Simulation summary

Compound  Symmetry  Theory  Shear modulus [GPa]  Young's modulus [GPa]  Poisson ratio  Density [g/cm³]  Hydrostatic bulk modulus [GPa]  Universal anisotropy index  observed
hexagonal TmAl3C3  P6_3/mmc  r2SCAN  152  352  0.16  5.55  172  0.02  -
monoclinic C12H14CoF2N2O8  C2/m  r²SCAN+rVV10  7.9  21.3  0.35  1.92  21.1  8.3  -
orthorhombic CaNi6In6  Immm  r2SCAN  52.4  136  0.30  8.42  113  0.31  -
monoclinic Y6AlTe5  C2/m  r²SCAN+rVV10  35.0  88.3  0.26  5.73  61.8  1.5  -
Sn2GeSe3  Immm  r²SCAN+rVV10  34.8  87.0  0.25  6.02  58.2  2.3  -
rhombohedral LiPbF3  R3c  r2SCAN  26.0  64.6  0.24  7.34  41.4  0.44  -
tetragonal Hf4Ni4Si7  I4/mmm  r2SCAN  111  277  0.25  9.14  183  0.12  -
CoTi2Se4  C2/m  r2SCAN  47.6  117  0.23  5.88  70.6  0.25  -
ScNiSi3  Cmmm  r2SCAN  87.6  216  0.23  4.14  133  0.21  ScNiSi3 (Amm2): density = 4.09 g/cm³ (measured density)
MnRu3  P63/mmc  r2SCAN  133  335  0.26  11  235  0.08  -
monoclinic Sr2PdAu  P2_1/m  r2SCAN  20.8  53.6  0.29  7.00  42.8  0.26  -
tetragonal Sr5Sn2Bi  I4/mcm  r2SCAN  22.4  53.8  0.20  4.87  29.2  0.29  -
orthorhombic ZrVIr  Imma  r2SCAN  82.9  221  0.33  11.3  217  0.69  -
LiCu(SO4)F  C2/c  r2SCAN  31.0  79.8  0.29  3.52  53.0  2.4  -
monoclinic Cu3V(PO4)4  Pm  r2SCAN  44.5  107  0.20  3.87  58.1  1.6  -
orthorhombic MoIrP  Pnma  r2SCAN  132  339  0.29  12.8  266  0.31  -
SrMgSi  P4/nmm  r2SCAN  34.3  82.2  0.20  3.00  45.3  0.25  -
triclinic Rb2NaMn3F12  P-1  r²SCAN+U  19.7  49.7  0.26  3.61  33.6  0.58  -
C6N2Se2S2Cl2  P21/c  r²SCAN+rVV10  10.3  26.4  0.28  2.87  18.6  2.4  -
CrPSe4  P-1  r²SCAN+rVV10  11.6  29.0  0.25  4.40  14.8  4.2  -
cubic ReO3  Pm-3m  r2SCAN  139  355  0.28  7.40  267  2.9  shear modulus = 110.4 GPa (cubic, 300 K, Hill average from single-crystal elastic constants, ultrasonic pulse), Poisson's ratio = 0.235 (cubic, 293 K, Hill average from single-crystal elastic constants, resonance), density = 7.38 g/cm³ (D0_9), bulk modulus = 200 GPa (isothermal, linear PV fit)
9R Na  R-3m  r2SCAN  2.8  7.4  0.34  1.01  7.7  1.6  Na (Im-3m): shear modulus = 2.53 GPa, Poisson's ratio = 0.315, density = 971 kg/m³ (293 K), bulk modulus = 6.6 GPa (single crystal, 299 K, from single-crystal elastic constants); Na (bcc, Im-3m): Young's modulus = 6.8 GPa
tetragonal Ti2Ni2RhIrGa2  P-4m2  r2SCAN  59.8  163  0.37  9.97  203  3.7  -
monoclinic Na2H2P2O6·6H2O  C2/c  r²SCAN+rVV10  16.3  42.0  0.29  1.95  33.4  0.23  Na2H2P2O6(H2O)6 (phase not stated): density = 1.84 g/cm³ (monoclinic)